* SrVAlS4 (P4/nbm): PBEsol net magnetization 0.3 μ_B/atom
* Ir₃Co (No. 139), uniaxial strain ∥ [001]: +1%: OFR2 net magnetization 0.4 μ_B/atom
* Sc2CrCu9 (P4/mmm): PBEsol net magnetization 0.4 μ_B/atom
* K₂TaRuO₆ (No. 225): PBEsol (remark: not the ground state) net magnetization 0.1 μ_B/atom
* PdF2-type NiF2 (Pa-3): HSE06 net magnetization 0.7 μ_B/atom
* SrVF6 (R-3m), spins alternating (10-11) planes: B3LYP net magnetization 0.0 μ_B/atom
* RuCuPtAl (No. 216): WC (remark: doubtful) net magnetization 0.0 μ_B/atom
* LaMn2 (Fd-3m), on the lattice of LaAl2: mBEEF net magnetization 2.2 μ_B/atom
* CoPd₄Zn (No. 123): HSE06 net magnetization 0.5 μ_B/atom
* ZrScFe7 (Cm): PBEsol net magnetization 1.4 μ_B/atom
* Cu₂NiO₂ (No. 15), moments aligned ↑↑↓↓: HSE06 net magnetization 0.0 μ_B/atom
* Ca₂VO₄ (No. 55), AFM, alternating (010) planes: rMS-RPBEl net magnetization 0.0 μ_B/atom
* RuCo₂PdNi₄ (No. 115): optPBE-vdW net magnetization 0.6 μ_B/atom
* Gd₂Ag₂In (No. 127): PBEsol net magnetization 2.9 μ_B/atom
* Ti3Ta2AlC2 (P3m1), on the lattice of Zr3Ta2AlC2: TASK net magnetization 0.1 μ_B/atom
* PtNi₆Ge (No. 187), AFM, alternating (0001) planes: rMS-RPBEl net magnetization 0.4 μ_B/atom
* Fe2WCSn (P4/mmm), +1% biaxial strain in the (001) plane: LDA net magnetization 0.6 μ_B/atom
* Cr₂BiTe₆ (No. 162), FM ordering: PBEsol net magnetization 0.5 μ_B/atom
* V2TiS4Se2 (P3m1), on the lattice of V2CrS4Se2: rev-vdW-DF2 net magnetization 0.2 μ_B/atom
* Fe₃GaCd₂ (No. 123): r²SCAN+SOC net magnetization 1.3 μ_B/atom
* FeAu2Ga (Fm-3m): vdW-DF-C09 (remark: not the ground state) net magnetization 0.7 μ_B/atom
* KMnOSe (No. 129): r²SCAN+rVV10 (remark: not the ground state) net magnetization 1.0 μ_B/atom
* TiCoNi₂ (No. 123), +1% (001) biaxial strain: PBEsol net magnetization 0.2 μ_B/atom
* CoTiCl₆ (No. 148): LDA net magnetization 0.4 μ_B/atom
* FeNi₂Se₄ (No. 12), uud spin arrangement: OFR2 net magnetization 0.0 μ_B/atom
* Sn₂CrTe₂F₂ (No. 115): HSEsol (remark: not the ground state) net magnetization 0.0 μ_B/atom
* Y₂Ni₃MnGe₄ (No. 115), -2.4% (001) biaxial strain: PBEsol net magnetization 0.2 μ_B/atom
* CrFeIr₂ (No. 47), +1% (001) biaxial strain: r²SCAN net magnetization 1.5 μ_B/atom
* Ag₃CuRu₂ (No. 38), -1.5% (001) biaxial strain: r²SCAN net magnetization 0.7 μ_B/atom
* MnCuZn₆ (No. 123), biaxially strained by +3% in the (001) plane, cell otherwise fixed: r²SCAN net magnetization 0.5 μ_B/atom
* FeIr₂Zn (No. 123), +3% (001) biaxial strain: MVS net magnetization 0.0 μ_B/atom
* RuCoCuAl (P4mm), +4.5% shear strain between [001] and [110]: HSE12s (remark: doubtful: the run may have ended in a false, metastable or unconverged electronic or spin state) net magnetization 0.7 μ_B/atom